Computed values

Yb (ytterbium) (space group Fm-3m), neutral Yb self-interstitial (Yb_i), cell size N_atoms = 27
functional: DFT (PBEsol)
maximum displacement of a host atom from its unrelaxed position: 0.332 Å

ScGaAl2O6 (space group R3), neutral Al interstitial, 40-atom cell
functional: DFT (PBE)
maximum displacement of a host atom from its unrelaxed position: 0.834 Å

NbW2MoS8 (space group Pmm2), neutral O interstitial (O_i), cell size N_atoms = 24
functional: PBE+D3(BJ)
maximum displacement of a host atom from its unrelaxed position: 0.133 Å

CdHg2Zn2Te5 (space group Imm2), neutral Hg self-interstitial (Hg_i), cell size N_atoms = 30
functional: DFT (PBEsol)
maximum displacement of a host atom from its unrelaxed position: 0.189 Å

MoB4 (space group Immm), neutral H interstitial, 40-atom cell
functional: DFT (PBEsol)
maximum displacement of a host atom from its unrelaxed position: 0.090 Å

Ti (space group P6/mmm), neutral Ti interstitial, 36-atom cell
functional: DFT (PBEsol)
maximum displacement of a host atom from its unrelaxed position: 0.380 Å

NaV3O8 (sodium trivanadate) (space group P21/m), neutral O self-interstitial (O_i), cell size N_atoms = 48
functional: DFT (PBEsol)
maximum displacement of a host atom from its unrelaxed position: 0.715 Å

ordered Sn0.5Ge2.5N4 (space group Pm), neutral Sn self-interstitial (Sn_i), cell size N_atoms = 28
functional: r2SCAN meta-GGA
maximum displacement of a host atom from its unrelaxed position: 1.209 Å

In2GaAlP4 (space group P-42m), neutral O interstitial, 32-atom cell
functional: DFT (PBE)
maximum displacement of a host atom from its unrelaxed position: 0.517 Å

Zr5CuSn3 (space group P63/mcm), neutral Cu self-interstitial (Cu_i), cell size N_atoms = 36
functional: DFT (PBE)
maximum displacement of a host atom from its unrelaxed position: 1.073 Å

ordered Sc0.5In0.5N (space group R-3m), neutral H interstitial (H_i), 28-atom supercell under -2% (0001) biaxial strain ({111} of the parent cubic lattice)
functional: DFT (PBEsol)
maximum displacement of a host atom from its unrelaxed position: 0.209 Å

TiSiO4 (titanium orthosilicate) (space group I-4m2), neutral Ti self-interstitial (Ti_i), biaxially strained by -1.5% in the (001) plane (ordered-cell indices), supercell of 24 atoms
functional: DFT (PBE)
maximum displacement of a host atom from its unrelaxed position: 0.541 Å

WMo3Se8 (space group P-6m2), neutral O interstitial, 36-atom cell
functional: r2SCAN+D3(BJ)
remark: doubtful: the cells may differ in a second way, such as a distortion that only some of them made, so their differences needn't come from the stated change
maximum displacement of a host atom from its unrelaxed position: 1.667 Å

beta-H2CdO2, neutral H self-interstitial (H_i), biaxially strained by +1% in the (0001) plane (ordered-cell indices), supercell of 45 atoms
functional: PBE+D3(BJ)
maximum displacement of a host atom from its unrelaxed position: 0.832 Å

Si2GeO6 (space group C2), neutral Si self-interstitial (Si_i), cell size N_atoms = 36
functional: DFT (PBEsol)
maximum displacement of a host atom from its unrelaxed position: 2.092 Å

SnSi5C4Ge2 (space group P3m1), neutral Sn-on-Si antisite (SnSi) (site 3 of 5), cell size N_atoms = 36
functional: DFT (PBE)
maximum displacement of a host atom from its unrelaxed position: 0.275 Å

ThIr2Si2 (space group P4/nmm), neutral B interstitial (B_i), cell size N_atoms = 30
functional: r2SCAN meta-GGA
maximum displacement of a host atom from its unrelaxed position: 0.325 Å

Mg2H2O3 (space group P-3m1), neutral O self-interstitial (O_i), cell size N_atoms = 28
functional: r2SCAN+D3(BJ)
maximum displacement of a host atom from its unrelaxed position: 0.900 Å

ordered Ge0.5Si0.5O2 (space group Cmmm), neutral O self-interstitial (O_i), 24-atom simulation cell, +2% equibiaxial strain parallel to (001), a {001} plane of the underlying tetragonal lattice
functional: DFT (PBEsol)
maximum displacement of a host atom from its unrelaxed position: 0.690 Å

SnSi3C4 (space group R3m), neutral O interstitial, 32-atom cell
functional: DFT (PBE)
maximum displacement of a host atom from its unrelaxed position: 0.395 Å

Ba2HfO4 (space group I4/mmm), neutral Ba self-interstitial (Ba_i), cell size N_atoms = 35
functional: DFT (PBE)
maximum displacement of a host atom from its unrelaxed position: 0.567 Å

MnS (manganese monosulfide) (space group R-3m), neutral C interstitial (C_i), cell size N_atoms = 28
functional: DFT (PBE)
maximum displacement of a host atom from its unrelaxed position: 0.768 Å

anatase IrO2 (space group I41/amd), neutral N interstitial, 30-atom cell
functional: r2SCAN meta-GGA
maximum displacement of a host atom from its unrelaxed position: 1.017 Å

AlSb (aluminum antimonide) (space group F-43m), neutral O interstitial (O_i), cell size N_atoms = 32
functional: DFT-LDA
maximum displacement of a host atom from its unrelaxed position: 0.701 Å